RPBE predicts that ordered AlSb0.5P0.5 (space group R-3m) has a volume of 20.3 Å³ per atom.